Calculated properties

Calculations on the magnesium–magnesium complex (MgAl–MgAl) in theta-Al<sub>2</sub>O<sub>3</sub> (charge 0, spin 1, on the Al site with 6 O at a mean 1.93 Å and the Al site with 6 O at a mean 1.93 Å, about Ci symmetry, nucleus: O with 2 Al at 1.75 to 1.92 Å and 2 Mg at 2.01 to 2.06 Å, 2.83 Å from the atom with the most spin, mean of 2 alike) with HSE06 yield a principal ¹⁷O hyperfine value (smallest in size) of 1.18 MHz, a principal ¹⁷O hyperfine value (middle in size) of 1.27 MHz, a principal ¹⁷O hyperfine value (largest in size) of -7.20 MHz and a core-polarization part of the isotropic ¹⁷O hyperfine coupling of 2.21 MHz.
Calculations on an yttrium-for-hafnium substitution (YHf) in HfO<sub>2</sub> (Pca2<sub>1</sub>) (charge 0, spin 1/2, about C1 symmetry, nucleus: O with 3 Hf at 2.13 to 2.25 Å and 1 O at 2.34 Å, with the most spin) with HSE06 (remark: a lower, rearranged state exists; the defect's images may have set the spin's place; the electron may be partly the host's own) yield a principal ¹⁷O hyperfine value (smallest in size) of 37.2 MHz, a principal ¹⁷O hyperfine value (middle in size) of 38.5 MHz, a principal ¹⁷O hyperfine value (largest in size) of -237 MHz and a core-polarization part of the isotropic ¹⁷O hyperfine coupling of 78.6 MHz.